tetragonal Mn2Pd3 (I4/mmm, No. 139), (1 0 1) face, film thickness 9.0 Å by MACE-MPA-0 (machine-learned potential) (remark: not the ground state) → specific surface energy 1.67 J/m^2
orthorhombic TiRu6Si5 (Cmmm, No. 65), (0 1 0) face, film thickness 12.4 Å by DFT-HSE06 (remark: doubtful: it includes the strain energy of another functional's geometry) → specific surface energy 1.83 J/m^2
TaW3 (Immm), (100) surface, 9.5 Å film by DFT-PBEsol → specific surface energy 4.22 J/m^2
monoclinic Mg3SeTe2 (Cc, No. 9), (0 1 0) face, film thickness 6.7 Å by WC (remark: doubtful: it includes the strain energy of another functional's geometry) → specific surface energy 0.49 J/m^2